DFT results

MACE-MPA-0+D3(BJ) (machine-learned potential) gives a neutral Mg monovacancy in MgCdZn2O4 [#10] (32-atom supercell, referenced to the pure elements) a defect formation energy of 5.4 eV.
PBEsol gives the RbScS2 (11-20) surface [#166] (11.4 Å thin film) a CBM depth below vacuum of 2.5 eV.
r²SCAN predicts that the GdRuSi (100) surface [#129] (10.4 Å thin film) has a D(E) averaged from about 0.2 eV below to about 0.2 eV above E_F of 0.633 states/eV per atom, a spin polarisation in the vicinity of the Fermi level of -2.91 % and a largest local magnetic moment (spin contribution) of 6.950 μB.
PBEsol predicts that the Co2Pd3Ni (11-20) surface [#156] (7.9 Å thin film) has a D(E) averaged from about 0.2 eV below to about 0.2 eV above E_F of 1.413 states/eV per atom, a spin polarisation in the vicinity of the Fermi level of -55.13 % and a largest local magnetic moment (spin contribution) of 2.006 μB.
r²SCAN gives the K2PdTe2 (100) surface [#71] (6.0 Å thin film) a surface energy σ of 0.6 J/m².
HSE06 gives Li7Mg5Ni4Ag2 [Cm] a theoretical VBM–CBM gap of 0.0 eV.
AM05 gives a Mg substitutional on Ca (17-fold site) in CaSi3 [#139] (1/16 substitution) a D(E) averaged from about 0.4 eV below to about 0.4 eV above E_F of 0.354 states/eV per atom.
PBEsol gives a S substitutional on Se (site 2 of 2) in Sn6Sb2TeSe3 [#2] (1/9 substitution) a D(E) averaged from about 0.4 eV below to about 0.4 eV above E_F of 0.478 states/eV per atom.